BAl₂N₃ (No. 9) by DFT-r2SCAN => density 3.366 g/cm³, mean distance to the nearest neighbour 1.689 Å, lattice constant a 5.032 Å, lattice constant b 8.808 Å, lattice constant c 5.006 Å, β of the conventional cell 108.2 °
Ga₃CuY₂ (No. 8) by DFT-HSE06 => density of states within about 0.2 eV of the Fermi level 0.515 states/eV per atom
TaAu (P4/nmm), -1.2% uniaxial strain along [100] by DFT-r2SCAN (remark: without LO-TO splitting) => top optical phonon 184 cm⁻¹
OsLiF₆ (No. 149) by DFT-r2SCAN (remark: doubtful: two programs disagree under PBEsol) => largest spin moment on one atom 1.674 μB